{"formula": "hexagonal Ba7SrS8", "sg": "P-6m2", "xc": "LDA", "remark": "doubtful: it includes the strain energy of another functional's geometry", "formation energy from the elements [eV atom⁻¹]": -2.34}